Computed values

## cubic Laves phase Zn<sub>2</sub>Zr
the RPA on formation and cohesion (on r²SCAN's orbitals) results
atomisation energy per atom within the random phase approximation (RPA): 3.00 eV atom⁻¹